delta-molybdenum mononitride [P63mc, No. 186], +3.6% uniaxial strain along [0001], other dimensions held / PBEsol / density of states within about 0.4 eV of the Fermi level: 0.443 states/eV per atom / energy relative to the unstrained cell: 29.02 meV/atom / uniaxial stress, positive in tension: 25.82 GPa
TaNb2C3 [P-6m2, No. 187] / PBE (remark: doubtful: the average over energy may be far from the value at the Fermi level itself, and can even change the other way) / density of states within about 0.4 eV of the Fermi level: 0.423 states/eV per atom
Nb5ZrN6 [P-3m1, No. 164], on the lattice of Hf5ZrN6 / PBE / density of states within about 0.4 eV of the Fermi level: 0.506 states/eV per atom
ordered Hf0.5Ti0.5N [C2, No. 5], +2.4% biaxial strain in the (001) plane / PBEsol / density of states within about 0.4 eV of the Fermi level: 0.396 states/eV per atom / energy relative to the unstrained cell: 18.23 meV/atom / mean in-plane stress, positive in tension: 11.42 GPa
Ti3Al3C5 [P63/mmc, No. 194], +2% biaxial strain in the (0001) plane / PBE / density of states within about 0.4 eV of the Fermi level: 0.147 states/eV per atom
Ti2Co2GeSi [P-6], +3% uniaxial strain along [0001] / r2SCAN / density of states within about 0.4 eV of the Fermi level: 0.650 states/eV per atom / energy relative to the unstrained cell: 7.346 meV/atom / uniaxial stress, positive in tension: 6.385 GPa
ordered TiS1.5Se0.5 [P-3m1, No. 164] / LDA / density of states within about 0.4 eV of the Fermi level: 0.274 states/eV per atom
Nb3MoO8 [Cmmm, No. 65], -1% biaxial strain in the (100) plane / PBEsol / density of states within about 0.4 eV of the Fermi level: 0.456 states/eV per atom / spin polarisation near the Fermi level: 0.69 % / largest spin moment on one atom: 0.683 μB
Ti6AgAu [I4/mmm, No. 139] / r2SCAN / density of states within about 0.4 eV of the Fermi level: 1.249 states/eV per atom / spin polarisation near the Fermi level: 11.64 % / largest spin moment on one atom: 0.620 μB
Co [Fm-3m], no spin / LDA / density of states within about 0.4 eV of the Fermi level: 2.147 states/eV per atom
Cu6TeSe5 [P3m1, No. 156], +2% biaxial strain in the (0001) plane, other dimensions held / PBE (remark: doubtful: the k-mesh, or the interpolation on it, may be too coarse) / density of states within about 0.4 eV of the Fermi level: 0.383 states/eV per atom
Ta3AlC2 [P63/mmc] / r2SCAN / density of states within about 0.4 eV of the Fermi level: 0.181 states/eV per atom
Zr3NbTi4Si8 [Pmm2, No. 25], +1.6% biaxial strain in the (001) plane, other dimensions held / PBEsol / density of states within about 0.4 eV of the Fermi level: 0.595 states/eV per atom
ordered Hf0.5Zr0.5N [C2/m, No. 12] / LDA / density of states within about 0.4 eV of the Fermi level: 0.313 states/eV per atom
AgCu2Al [P3m1] / PBEsol / density of states within about 0.4 eV of the Fermi level: 0.261 states/eV per atom
HfZr2N3 [P-3m1, No. 164], +1.2% uniaxial strain along [11-20] / WC / density of states within about 0.4 eV of the Fermi level: 0.322 states/eV per atom
Sc2PtCdZn2 [Amm2, No. 38], +1.2% shear strain between [100] and [010] / PBEsol / density of states within about 0.4 eV of the Fermi level: 0.746 states/eV per atom / energy relative to the unstrained cell: 0.368 meV/atom / shear stress: 0.599 GPa
W2Ta2Ge3Si5 [Pm, No. 6] / LDA / density of states within about 0.4 eV of the Fermi level: 0.260 states/eV per atom
LiMn2Te4 [Fd-3m, No. 227], spins ferromagnetic / PBE / density of states within about 0.4 eV of the Fermi level: 0.478 states/eV per atom / largest spin moment on one atom: 3.616 μB
Co2Pt3Si10 [I4/mmm], at 3 GPa / PBEsol / density of states within about 0.4 eV of the Fermi level: 0.176 states/eV per atom
Hf2Zr2Se5Te3 [Pm, No. 6], +1.2% biaxial strain in the (100) plane / PBE+D3(BJ) / density of states within about 0.4 eV of the Fermi level: 0.216 states/eV per atom / energy relative to the unstrained cell: 1.640 meV/atom / mean in-plane stress, positive in tension: 0.871 GPa
MoNb7N8 [Pmmm, No. 47] / PBEsol / density of states within about 0.4 eV of the Fermi level: 0.518 states/eV per atom
Pd8GeSi7 [Cm], on the lattice of Ni8GeSi7 / PBEsol / density of states within about 0.4 eV of the Fermi level: 0.209 states/eV per atom
Ti2C [Fd-3m], -3% biaxial strain in the (001) plane / PBE / density of states within about 0.4 eV of the Fermi level: 0.561 states/eV per atom / energy relative to the unstrained cell: 15.75 meV/atom / mean in-plane stress, positive in tension: -6.363 GPa
Mo5B2Si T2 phase / r2SCAN / density of states within about 0.4 eV of the Fermi level: 0.591 states/eV per atom
Ni9Al3C [P4/mmm, No. 123], on the lattice of Ni9Ga3C / LDA / density of states within about 0.4 eV of the Fermi level: 0.652 states/eV per atom
W3NbGeSi7 [I4mm, No. 107] / PBEsol / density of states within about 0.4 eV of the Fermi level: 0.231 states/eV per atom
Ta2ZrCN2 [Cm], on the lattice of Ta2NbCN2 / SCAN / density of states within about 0.4 eV of the Fermi level: 0.374 states/eV per atom
NbSe2 [I41/a] / PBEsol / density of states within about 0.4 eV of the Fermi level: 0.478 states/eV per atom
Ti3Mo3Al2C4 [P3m1, No. 156] / PBE / density of states within about 0.4 eV of the Fermi level: 0.441 states/eV per atom
TaSi3C4 [P3m1, No. 156] / GFN1-xTB (tight binding) / density of states within about 0.4 eV of the Fermi level: 0.267 states/eV per atom
TiSTe [P3m1, No. 156] / r2SCAN+rVV10 / density of states within about 0.4 eV of the Fermi level: 0.389 states/eV per atom